DFT results

At the PBEsol on r2SCAN+rVV10 geometries level, a t-ZrO2 (100) slab in vacuum (P42/nmc, 5 cation layers) (indices based on a 3.6 × 3.6 × 5.2 Å unit cell, bare surfaces) (remark: not checked against measurements; it may have no barrier to the lower form; only metastable) shows a surface energy γ (mean of both faces) of 1.51 J/m^2, an energy measured from that of the bulk P21/c monoclinic structure of 785.8 meV per cation and a size of the vacuum-level shift from one face to the other of 0.00 eV.